HSE06 gives a C vacancy near the interface of SiO2 on 4H-SiC(1-100) (3.7 Å into the 4H-SiC from interface 1, at a site bonded to 4 Si) (remark: one site in one model; this method missed its lab check) a Fermi contact coupling of 29Si at the atom carrying the most spin, charge state +1 of -327.9 MHz. HSE06 gives a Si vacancy near the interface of Si4O5N2 on Si(001) (3.4 Å into the Si from interface 1, at a site bonded to 4 Si) (remark: one site in one model; this method missed its lab check) a Fermi contact coupling of 29Si at the atom carrying the most spin, charge state -1 of -325.0 MHz. HSE06 predicts that a Si vacancy near the Si(001)/pseudomorphic Ge interface (Si side of interface 1, 0.7 Å in, 2×Ge + 2×Si bonding) (remark: one site in one model; this method missed its lab check) has a Fermi contact coupling of 29Si at the atom carrying the most spin, charge state -1 of -353.5 MHz. HSE06 predicts that a near-interface Si vacancy bearing 2 H atoms in the HfO₂/Si(001) stack (3.1 Å deep in Si, interface 1, top HfO₂/Si(001) interface) (remark: one site in one model; this method missed its lab check) has a Fermi contact coupling of 29Si at the atom carrying the most spin, charge state -1 of -412.4 MHz. HSE06 predicts that oxygen-vacancy–fluorine complex near the interface of an amorphous La₂O₃ film on amorphous SiO₂ (0.5 angstroms inside the La₂O₃ (amorphous) from interface 1) (remark: one site in one model; this method missed its lab check) has a Fermi contact coupling of 29Si at the atom carrying the most spin, charge state 0 of -885.5 MHz. HSE06 predicts that an N vacancy with added F near the interface of Si₃N₄ on the polar faces of Al₀.₂₅Ga₀.₇₅N (a-Si₃N₄, 1.2 Å from interface 1 on metal-polar Al₀.₂₅Ga₀.₇₅N(0001)) (remark: one site in one model; this method missed its lab check) has a Fermi contact coupling of 29Si at the atom carrying the most spin, charge state +1 of -613.9 MHz. HSE06 predicts that interstitial O near the interface of Hf0.5Zr0.5O2/SiO2 on Si(001) (0.1 Å into the Si from interface 4, the lower (001) face of Si against SiO2, bonded to 2 Si at charge 0, bonded to 2 Si at charge -2) (remark: one site in one model; the defect moves or rebonds away from this site; this method missed its lab check) has a Fermi contact coupling of 29Si at the atom carrying the most spin, charge state -1 of -276.9 MHz.